Simulation summary

Crystal  Case  Method  Remark  Result
non-crystalline Ta3N5  reaction Ta-N + H2 → Ta-H + H-N of one molecule with one Ta-N bond, at one representative 2.01 Å Ta–N bond, attacked Ta coordinated by 6 N, leaving N by 4 Ta at 87°, 94° and 152° to that bond  rev-vdW-DF2 on r2SCAN+rVV10 geometries  the same calculation in r2SCAN+rVV10 missed its lab check on reaction energies; a learned potential made the glass; other bonds change too; the search is unsure in glasses with a metal; the attacked bond doesn't fully break  ΔE_rxn (vs. free molecule + empty glass, negative = favourable) 1.17 eV
the reaction RuCl* → Ru* + Cl* on Ru/Si-terminated CsCl-type RuSi(110) precovered with 14.4 Si per nm²  0.97 nm² cell  optB88-vdW//rev-vdW-DF2  this method puts whole depositions too far uphill; an adsorbed state may be short-lived; the surface itself rearranges  ΔE_rxn (species adsorbed separately) -0.32 eV
Si0.5Ge0.5(100)-(2×1) surface, each dimer atom capped by one H  etch step H(g) → H (on its neighbour Si), with the surface's Ge-Si parted (the first reaction of H• near the Ge-Si back bond of (*Si)2(*SiH)GeH), near the site: one Si atom starts bonded to Si at 2.35, Ge at 2.38, Ge at 2.40, Ge at 2.41 Å, 1.22 nm² cell  HSE06-D3(BJ)//r2SCAN+rVV10 with a ωB97M-V cluster correction  not checked against measurements; one random arrangement of the alloy  ΔE from the separated reactants to the product -1.14 eV
amorphous ZrSiO4  reaction Si-O + H2 → Si-H + H-O of one molecule with one Si-O bond, at one 1.61 Å bond picked for a low transition state, with the attacked Si bonded to 4 O, and the leaving O to 1 Si and 1 Zr at an angle of 126° to the bond  rev-vdW-DF2 on r2SCAN+rVV10 geometries  the same calculation in r2SCAN+rVV10 missed its lab check on reaction energies; a learned potential made the glass; the search is unsure in glasses with a metal; the attacked bond doesn't fully break  ΔE_rxn (vs. free molecule + empty glass, negative = favourable) 0.87 eV
reaction Ni(CH2CHCH2)(Cp)* → Ni(CH2CHCH)(Cp)* + H* on Ni/Si-terminated NiSi(010) (axes b < a < c)  -  r2SCAN+rVV10//rev-vdW-DF2  this method puts whole depositions too far uphill; an adsorbate's ring lies on the surface, and has nearly left its metal  ΔE_rxn (species adsorbed separately) -0.80 eV
Si(100)-(2×1) surface with every surface dimer terminated by one I per atom  etch step (*Si)2(*SiI)SiI + I(g) → Si-I-Si, with the radical bridging the two atoms whose bond has parted (I• breaking the Si-Si back bond), 1.18 nm² surface cell  RPBE//r2SCAN+rVV10  not checked against measurements; includes the strain of a crowded layer; other bonds change too; the product isn't quite the equation's; without the halogen atom's spin-orbit coupling  product energy relative to the isolated reactants, at the most favourable site found 1.68 eV
*CH2CCHC(CH2)O → *CH2C(O)CHCCH + *H on the Al/Ru-terminated RuAl(110) facet  -  r2SCAN+rVV10//rev-vdW-DF2  not checked against measurements; the slab's lower magnetic state isn't used  ΔE_rxn (species adsorbed separately) -0.51 eV
non-crystalline Al3O3N  reaction Al-O + HCl → Al-Cl + H-O of one molecule with one Al-O bond, a single 1.76 Å bond taken as typical, Al under attack has 2 Al–O and 2 Al–N bonds, leaving O bridges 3 Al with angles of 93° and 137° to the attacked bond  r2SCAN+rVV10  this method missed its lab check on reaction energies; a learned potential made the glass; other bonds change too; the search is unsure in glasses with a metal; the attacked bond doesn't fully break  ΔE_rxn (vs. free molecule + empty glass, negative = favourable) 1.96 eV
the reaction CH3NCH2* → CH3NCH* + H* on Sc/Si-terminated ScSi(010) (axes c < a < b)  -  r2SCAN+rVV10//rev-vdW-DF2  not checked against measurements  ΔE_rxn (species adsorbed separately) 0.04 eV
CH3C(O)CHCHCHCH(a) → CH2C(O)CHCHCHCH(a) + H(a) on the Pt(111) facet  -  optB88-vdW//rev-vdW-DF2  not checked against measurements  ΔE_rxn (species adsorbed separately) 0.01 eV
non-crystalline TeO2  reaction Te-O + H2O → Te-OH + H-O of one molecule with one Te-O bond, one site picked for a low-lying product, d(Te–O) = 1.88 Å, ∠Te–O–Te = 129°, attacked Te bound to 3 O, leaving O to 2 Te  r2SCAN+rVV10  this method missed its lab check on reaction energies; a learned potential made the glass; the molecule splits at another bond first; the attacked bond doesn't fully break  ΔE_rxn (vs. free molecule + empty glass, negative = favourable) -0.68 eV
hydroxylated α-Al2O3(0001), with 15.3 bridging OH per nm²  reaction O-AlMe(OiPr)* + O3 → O-Al(OiPr)(CH2-OOOH)* (oxidant's insertion; following O-H* + AlMe2(OiPr) → O-AlMe(OiPr)* + CH4; the grafted Al is bonded to one O and one OH of the surface), 1.37 nm² cell  r2SCAN+rVV10  not checked against measurements; other bonds change too  ΔE_rxn from the separated reactants to the product -5.02 eV
adsorbed Al(C2H5)3I → adsorbed Al(C2H5)3 + adsorbed I on η2-CuAl(001) with Al/Cu termination, lattice axes labelled so that b < c < a  -  RPBE//rev-vdW-DF2  this method puts whole depositions too far uphill  ΔE_rxn (species adsorbed separately) -0.16 eV
amorphous Si46N32C26H28 (SiCN:H, [H] = 21 at.%)  reaction Si-C + H2 → Si-H + H-C of one molecule with one Si-C bond, mean value for 3 representative bonds  rev-vdW-DF2 on r2SCAN+rVV10 geometries  the same calculation in r2SCAN+rVV10 missed its lab check on reaction energies; the glass is a bond-switching model; this glass's gap and easiest reactions may be those of defects  ΔE_rxn (vs. free molecule + empty glass, negative = favourable) 1.66 eV
otherwise H-covered Ge(110)  reaction SiH2CH3* + H* → SiH2* + CH4(g) (elimination from an adsorbed fragment; the group's CH3 leaves with the other site's H) at two bonded surface atoms (Ge-SiH2CH3 and Ge-H), 1.36 nm² cell  rev-vdW-DF2//r2SCAN+rVV10  not checked against measurements; other bonds change too  reaction energy with products at infinite separation 0.95 eV; energy of reaction to the adsorbed products (desorption not included) 0.85 eV; E_des of the gaseous product 0.10 eV
dissociation of adsorbed CH3CH2OH into CH3CHOH* and H* on Ru(0001) bearing 1.3 2,4-dimethylpentadienyl per nm²  1.59 nm² cell, dmpd: 2,4-dimethylpentadienyl  rev-vdW-DF2  not checked against measurements  ΔE_rxn (species adsorbed separately) -0.18 eV
CH3C(O)CHC(CH2)O* → CH3CCHC(CH2)O* + O* on the Al-terminated NiAl(100) surface  -  RPBE//rev-vdW-DF2  not checked against measurements  ΔE_rxn (species adsorbed separately) -0.43 eV
the reaction Mo(CH3NCH2)(N(CH3)2)* → Mo(N(CH3)2)* + CH3NCH2* on Mo/Si-terminated tetragonal MoSi2(110)  -  optB88-vdW//rev-vdW-DF2  this method puts whole depositions too far uphill  ΔE_rxn (species adsorbed separately) 0.60 eV
CH2OH(a) → CHOH(a) + H(a) on the Ir(100) facet  -  r2SCAN+rVV10//rev-vdW-DF2  not checked against measurements  ΔE_rxn (species adsorbed separately) -0.64 eV
reaction H2O* + O* → 2 OH* on Si-terminated NbSi2(10-12) precovered with 13.7 O per nm²  surface cell area 1.53 nm²  rev-vdW-DF2  not checked against measurements; the surface itself rearranges; the layer rearranges into a lower form than its reference; the layer rearranges into a higher form than its reference, and a lower one may exist; the layer has a lower arrangement that the search missed; may include a further rebuilding of the surface  ΔE_rxn (species adsorbed separately) -2.77 eV
the reaction AlF2I* → AlFI* + F* on Al-terminated D023-ZrAl3(110)  -  r2SCAN+rVV10//rev-vdW-DF2  this method puts whole depositions too far uphill  ΔE_rxn (species adsorbed separately) 0.31 eV
non-crystalline GeS2  reaction Ge-S + HCl → Ge-Cl + H-S of one molecule with one Ge-S bond, one site chosen for a low-lying TS, d(Ge–S) = 2.35 Å, ∠Ge–S–Ge = 83°, 2 S on the attacked Ge, 2 Ge on the leaving S  r2SCAN+rVV10  this method missed its lab check on reaction energies; a learned potential made the glass; the attacked bond doesn't fully break  ΔE_rxn (vs. free molecule + empty glass, negative = favourable) -0.74 eV
bare a-InGaZnO4  reaction WF6 → WF5* + F* (dissociative adsorption), 1.16 nm² supercell  rev-vdW-DF2//r2SCAN+rVV10  not checked against measurements; one patch of a glass that a learned potential made; other bonds change too  ΔE_rxn (separated reactants → product) -2.07 eV
adsorbed-state conversion of Hf(NH3)F3 into Hf(NH2)(HF)F2 on (100)-oriented HfN with hafnium/nitrogen surface termination  -  rev-vdW-DF2  this method puts whole depositions too far uphill  ΔE_rxn (species adsorbed separately) 1.55 eV
SiHCl3(a) → SiCl3(a) + H(a) on the Rh(100) facet  -  rev-vdW-DF2  not checked against measurements  ΔE_rxn (species adsorbed separately) -1.90 eV
the reaction CH3C(C)O* → CH3CC* + O* on Si-terminated MnP-type RhSi(011) (axes b < a < c) precovered with 15.2 Si per nm²  1.58 nm² cell  optB88-vdW//rev-vdW-DF2  not checked against measurements; the surface itself rearranges  ΔE_rxn (species adsorbed separately) -0.75 eV
surface reaction cyclo[CCH(O)CHCHCH](ads) → cyclo[C(O)CCHCHCH](ads) + H(ads) on Cu(111)  -  RPBE//rev-vdW-DF2  not checked against measurements  ΔE_rxn (species adsorbed separately) 0.10 eV
AlH(CH3)2* → Al(CH3)2* + H* on Al/Cu-terminated θ-CuAl2(101)  -  rev-vdW-DF2  this method puts whole depositions too far uphill  ΔE_rxn (species adsorbed separately) -0.11 eV
amorphous WO3  reaction W-O + H2S → W-SH + H-O of one molecule with one W-O bond, at one 1.7 Å bond picked for a low product, with the attacked W bonded to 4 O, and the leaving O to 1 W  r2SCAN+rVV10  this method missed its lab check on reaction energies; a learned potential made the glass; its cells are open ones, with large voids; the search is unsure in glasses with a metal; the attacked bond doesn't fully break  ΔE_rxn (vs. free molecule + empty glass, negative = favourable) -0.96 eV
amorphous Ga2O3  reaction Ga-O + HF → Ga-F + H-O of one molecule with one Ga-O bond, at one 1.79 Å bond picked for a low transition state, with the attacked Ga bonded to 4 O, and the leaving O to 2 Ga at an angle of 103° to the bond  PBE0-D3(BJ) on r2SCAN+rVV10 geometries  the same calculation in r2SCAN+rVV10 missed its lab check on reaction energies; a learned potential made the glass; other bonds change too; the search is unsure in glasses with a metal; the molecule falls apart with next to no barrier; the attacked bond doesn't fully break  ΔE_rxn (vs. free molecule + empty glass, negative = favourable) -1.33 eV
non-crystalline Zn2SiO4  reaction Si-O + CH3OH → Si-OCH3 + H-O of one molecule with one Si-O bond, at a representative 1.62 Å Si–O bond, with the attacked Si coordinated by 4 O, and the leaving O by 1 Si and 2 Zn at 120° and 141° to that bond  r2SCAN on r2SCAN+rVV10 geometries  the same calculation in r2SCAN+rVV10 missed its lab check on reaction energies; a learned potential made the glass; other bonds change too; the search is unsure in glasses with a metal  ΔE_rxn (vs. free molecule + empty glass, negative = favourable) 2.05 eV
HCOOH* + Cl* → HCOO* + HCl* over Mo(321) at an Cl precoverage of 7.2 per nm²  surface cell area 1.11 nm²  r2SCAN+rVV10//rev-vdW-DF2  not checked against measurements; the layer rearranges into a higher form than its reference, and a lower one may exist  ΔE_rxn (species adsorbed separately) 1.50 eV